{"compound": "Pca2_1 ZrO2 (111) slab in vacuum (6 cation layers)", "system": "polar axis c, with 1 × (OH⁻ added on the positive face and H⁺ added on the negative face), doped with 2 La for Zr and 1 O vacancy per 46 Å² cell, dopants in the outermost cation layer at the polarization's negative face", "method": "r2SCAN on r2SCAN+rVV10 geometries", "remark": "not checked against measurements; includes a lasting rearrangement of the host; sensitive to the arrangement of H", "dopant-induced shift in the vacuum-level step ΔE_vac (P+ surface minus P− surface) [eV]": 0.59}
{"compound": "Pca2_1 Hf0.5Zr0.5O2 (111) slab in vacuum (6 cation layers)", "system": "polar axis c, Hf and Zr in alternate planes, 1×2 cell, with 2 × (OH⁻ added on the positive face and H⁺ added on the negative face), doped with 2 Y for Hf and 1 O vacancy per 91 Å² cell, dopants in the middle layers", "method": "r2SCAN on r2SCAN+rVV10 geometries", "remark": "not checked against measurements; sensitive to the arrangement of H; its sign can depend on which middle layer the dopants took", "dopant-induced shift in the vacuum-level step ΔE_vac (P+ surface minus P− surface) [eV]": 0.07}